{"formula": "ZrPt3", "sg": "R-3m", "case": "(0001) surface", "xc": "r2SCAN+rVV10", "electron work function [eV]": 5.0}
{"formula": "TaV2P", "sg": "Cmcm", "case": "(021) surface", "xc": "r²SCAN", "electron work function [eV]": 4.4}